Computed values

MgHfRhGa (F-43m, #216), Zn_{Ga}, 1 in 8 by PET-MAD-S 1.6 (machine-learned potential) => ΔE_sub 0.15 eV